Computed values

* Ga<sub>2</sub>Al<sub>2</sub>Sb<sub>2</sub>O<sub>9</sub> (space group #55): r²SCAN 5s orbital population per Sb atom (occupied states) 1.5, band center ε_5s − E<sub>VBM</sub> of occupied Sb states -5.92 eV, 5p orbital population per Sb atom (occupied states) 1.5, band center ε_5p − E<sub>VBM</sub> of occupied Sb states -3.50 eV, 2p orbital population per O atom (occupied states) 5.1, band center ε_2p − E<sub>VBM</sub> of occupied O states -3.11 eV
* C7H7BO3 (space group Cc): r2SCAN+rVV10 2p orbital population per C atom (occupied states) 2.8, band center ε_2p − E<sub>VBM</sub> of occupied C states -4.19 eV, 1s orbital population per H atom (occupied states) 0.6, band center ε_1s − E<sub>VBM</sub> of occupied H states -5.60 eV, 2p orbital population per B atom (occupied states) 1.3, band center ε_2p − E<sub>VBM</sub> of occupied B states -4.65 eV
* Ta<sub>3</sub>Nb<sub>2</sub>In (space group #12): r²SCAN 5p orbital population per In atom (occupied states) 2.4, occupied In 5p band centre relative to E<sub>F</sub> -2.81 eV
* ordered Zr<sub>1.5</sub>Ti<sub>0.5</sub>Sb (space group #71): r²SCAN 5p orbital population per Sb atom (occupied states) 3.7, occupied Sb 5p band centre relative to E<sub>F</sub> -3.86 eV
* Sr<sub>3</sub>NiC<sub>4</sub> (space group #12): r²SCAN 3d orbital population per Ni atom (occupied states) 8.9, occupied Ni 3d band centre relative to E<sub>F</sub> -2.30 eV, 2p orbital population per C atom (occupied states) 3.5, occupied C 2p band centre relative to E<sub>F</sub> -4.86 eV
* Ce<sub>2</sub>Tc<sub>3</sub>Cu (space group #12): r²SCAN 5d orbital population per Ce atom (occupied states) 2.6, occupied Ce 5d band centre relative to E<sub>F</sub> -2.36 eV, 4f orbital population per Ce atom (occupied states) 1.1, occupied Ce 4f band centre relative to E<sub>F</sub> -0.90 eV, 4d orbital population per Tc atom (occupied states) 6.1, occupied Tc 4d band centre relative to E<sub>F</sub> -2.34 eV
* LaGdOs<sub>2</sub>P<sub>2</sub>O<sub>2</sub> (space group #99): r²SCAN 4f orbital population per Gd atom (occupied states) 7.1, occupied Gd 4f band centre relative to E<sub>F</sub> -4.89 eV, 5d orbital population per Os atom (occupied states) 7.2, occupied Os 5d band centre relative to E<sub>F</sub> -3.03 eV, 3p orbital population per P atom (occupied states) 3.4, occupied P 3p band centre relative to E<sub>F</sub> -4.69 eV
* Ho<sub>7</sub>PtI<sub>12</sub> (space group #148): r2SCAN+rVV10 5d orbital population per Ho atom (occupied states) 2.1, 5d orbital population per Pt atom (occupied states) 8.6, band center ε_5d − E<sub>VBM</sub> of occupied Pt states -4.33 eV, 5p orbital population per I atom (occupied states) 5.3, band center ε_5p − E<sub>VBM</sub> of occupied I states -4.60 eV
* Ga<sub>5</sub>Bi (space group #65): r²SCAN 4s orbital population per Ga atom (occupied states) 1.3, occupied Ga 4s band centre relative to E<sub>F</sub> -5.37 eV, 4p orbital population per Ga atom (occupied states) 1.8, occupied Ga 4p band centre relative to E<sub>F</sub> -3.99 eV, 6s orbital population per Bi atom (occupied states) 1.8, occupied Bi 6s band centre relative to E<sub>F</sub> -10.54 eV
* Pd5Zn2Sb (space group Fmm2): r²SCAN 4d orbital population per Pd atom (occupied states) 9.4, occupied Pd 4d band centre relative to E<sub>F</sub> -3.12 eV, 3d orbital population per Zn atom (occupied states) 10, occupied Zn 3d band centre relative to E<sub>F</sub> -7.48 eV, 5s orbital population per Sb atom (occupied states) 1.6, occupied Sb 5s band centre relative to E<sub>F</sub> -10.48 eV
* CaLaPdAu (space group #38): r²SCAN 5d orbital population per La atom (occupied states) 2.3, occupied La 5d band centre relative to E<sub>F</sub> -2.24 eV, 4f orbital population per La atom (occupied states) 0.2, occupied La 4f band centre relative to E<sub>F</sub> -2.28 eV, 4d orbital population per Pd atom (occupied states) 9.4, occupied Pd 4d band centre relative to E<sub>F</sub> -3.12 eV
* RbCr5S8 (space group C2/m): r²SCAN 4p orbital population per Rb atom (occupied states) 6.0, band center ε_4p − E<sub>VBM</sub> of occupied Rb states -11.00 eV, 3d orbital population per Cr atom (occupied states) 4.7, band center ε_3d − E<sub>VBM</sub> of occupied Cr states -2.28 eV, 3p orbital population per S atom (occupied states) 4.7, band center ε_3p − E<sub>VBM</sub> of occupied S states -3.04 eV
* Sr<sub>2</sub>Pd<sub>3</sub>AgSb<sub>4</sub> (space group #115): r²SCAN 5p orbital population per Sb atom (occupied states) 3.8, occupied Sb 5p band centre relative to E<sub>F</sub> -3.14 eV
* Mg<sub>5</sub>Ag<sub>2</sub>Ga<sub>12</sub> (space group #12): r²SCAN 4d orbital population per Ag atom (occupied states) 9.7, occupied Ag 4d band centre relative to E<sub>F</sub> -5.92 eV, 4s orbital population per Ga atom (occupied states) 1.3, occupied Ga 4s band centre relative to E<sub>F</sub> -6.28 eV, 4p orbital population per Ga atom (occupied states) 2.4, occupied Ga 4p band centre relative to E<sub>F</sub> -3.63 eV
* Zn<sub>12</sub>Bi (space group #139): r²SCAN 3d orbital population per Zn atom (occupied states) 10, occupied Zn 3d band centre relative to E<sub>F</sub> -7.98 eV, 6s orbital population per Bi atom (occupied states) 2.0, occupied Bi 6s band centre relative to E<sub>F</sub> -11.59 eV, 6p orbital population per Bi atom (occupied states) 3.9, occupied Bi 6p band centre relative to E<sub>F</sub> -3.89 eV
* V<sub>8</sub>Mo<sub>3</sub> (space group #12): r²SCAN 3d orbital population per V atom (occupied states) 3.9, occupied V 3d band centre relative to E<sub>F</sub> -1.46 eV, 4d orbital population per Mo atom (occupied states) 5.5, occupied Mo 4d band centre relative to E<sub>F</sub> -2.18 eV
* LaCo<sub>3</sub>O<sub>6</sub> (space group #12): r2SCAN+U 2p orbital population per O atom (occupied states) 4.9, band center ε_2p − E<sub>VBM</sub> of occupied O states -3.26 eV
* YFeAl<sub>11</sub> (space group #12): r²SCAN 4d orbital population per Y atom (occupied states) 2.3, occupied Y 4d band centre relative to E<sub>F</sub> -2.59 eV, 3d orbital population per Fe atom (occupied states) 7.0, occupied Fe 3d band centre relative to E<sub>F</sub> -2.18 eV, 3p orbital population per Al atom (occupied states) 2.1, occupied Al 3p band centre relative to E<sub>F</sub> -4.35 eV
* K<sub>2</sub>Mn<sub>3</sub>S<sub>4</sub> (space group #13): r²SCAN 3p orbital population per K atom (occupied states) 6.0, band center ε_3p − E<sub>VBM</sub> of occupied K states -14.02 eV, 3d orbital population per Mn atom (occupied states) 5.4, band center ε_3d − E<sub>VBM</sub> of occupied Mn states -2.52 eV, 3p orbital population per S atom (occupied states) 5.1, band center ε_3p − E<sub>VBM</sub> of occupied S states -2.83 eV
* RbCu<sub>2</sub>SbBr<sub>6</sub> (space group #148): r2SCAN+rVV10 4p orbital population per Rb atom (occupied states) 6.0, band center ε_4p − E<sub>VBM</sub> of occupied Rb states -10.77 eV, 3d orbital population per Cu atom (occupied states) 9.8, band center ε_3d − E<sub>VBM</sub> of occupied Cu states -0.73 eV, 5s orbital population per Sb atom (occupied states) 2.0, band center ε_5s − E<sub>VBM</sub> of occupied Sb states -8.44 eV
* Ba<sub>3</sub>P<sub>2</sub>O (space group #55): r2SCAN+rVV10 5p orbital population per Ba atom (occupied states) 5.9, band center ε_5p − E<sub>VBM</sub> of occupied Ba states -13.35 eV, 3p orbital population per P atom (occupied states) 4.4, band center ε_3p − E<sub>VBM</sub> of occupied P states -2.27 eV, 2p orbital population per O atom (occupied states) 5.3, band center ε_2p − E<sub>VBM</sub> of occupied O states -2.85 eV
* Mg<sub>3</sub>Ga<sub>7</sub> (space group #12): r²SCAN 4s orbital population per Ga atom (occupied states) 1.3, occupied Ga 4s band centre relative to E<sub>F</sub> -5.70 eV, 4p orbital population per Ga atom (occupied states) 2.3, occupied Ga 4p band centre relative to E<sub>F</sub> -3.79 eV
* C<sub>8</sub>H<sub>18</sub>O<sub>12</sub>U (space group #2): r2SCAN+rVV10 2p orbital population per C atom (occupied states) 2.5, band center ε_2p − E<sub>VBM</sub> of occupied C states -4.09 eV, 2p orbital population per O atom (occupied states) 4.6, band center ε_2p − E<sub>VBM</sub> of occupied O states -2.84 eV
* Sn(AsO<sub>4</sub>)F (space group #62): r²SCAN 5s orbital population per Sn atom (occupied states) 0.6, band center ε_5s − E<sub>VBM</sub> of occupied Sn states -7.43 eV, 5p orbital population per Sn atom (occupied states) 0.8, band center ε_5p − E<sub>VBM</sub> of occupied Sn states -4.73 eV, 4s orbital population per As atom (occupied states) 0.5, band center ε_4s − E<sub>VBM</sub> of occupied As states -8.52 eV